DFT results

MgZnSn2As4 in Pc; PET-OMat-S (machine-learned potential); GH: 24.86 GPa; Young's modulus (Voigt–Reuss–Hill average): 63.62 GPa; VRH Poisson's ratio: 0.280; longitudinal wave velocity of the polycrystalline aggregate: 4.146 km s⁻¹; aggregate shear-wave velocity VS: 2.293 km s⁻¹; Debye temperature derived from elastic moduli: 251.9 K
hafnium copper germanide (HfCuGe) in P6_3mc, keeping the HfCuSn lattice; r²SCAN; mean nearest-neighbour distance: 2.683 Å; mean Ge-site bond distance (CN = 10): 2.874 Å
Be3CdSeTe3 in R3m; AM05 (remark: doubtful: it includes the strain energy of another functional's geometry); formation enthalpy: -0.33 eV atom⁻¹
beta-MgAgSb, +2.25% biaxial (100) strain at constant perpendicular cell length; HSE; wavenumber of the lowest-lying optical phonon at the Brillouin zone centre (negative if imaginary): 39.07 cm-1
HfNb2Mo intermetallic in Immm; vdW-DF3-opt1; density of states within about 0.2 eV of the Fermi energy: 1.113 states/eV per atom; average vF: 4.267 10⁵ m/s
francium sodium chloride (Fr2Na3Cl5) in C2/m; r²SCAN; direction-averaged optical dielectric constant: 2.464; orientationally averaged refractive index in the long-wavelength limit: 1.570
Pb3Zn2Se2Te3 in R3m; PET-OMat-S (machine-learned potential); formation enthalpy: -0.37 eV atom⁻¹
SrYInSnO6 in R3; HSE; calculated Eg: 3.99 eV